crystal & method & remark & shortest bond from adsorbate Rh to surface Rh [Å] & Rh-P bond length within the adsorbate [Å] & F-P bond length within the adsorbate [Å] \\
\hline
Rh(PF3)2 adsorbed on Rh(211) & rev-vdW-DF2 & some starts fell apart, so it may be short-lived & 2.62 & 2.18 & 1.58 \\